According to r²SCAN, Pb4GeSn3 (Cm) has a volume per atom of 36.9 Å³/atom.
At the PBE level, CoReB (Pnma) shows a formation energy of -0.27 eV per atom.
At the HSE06 level, TiSnPb$_2$O$_6$ (R3m) shows a theoretical E$_g$ of 4.08 eV.
According to r²SCAN, omega-phase zirconium has a density of states N(E) averaged over approximately E$_F$ ± 0.2 eV of 0.840 states/eV per atom and a Fermi velocity averaged over the Fermi surface of 3.715 10⁵ m/s.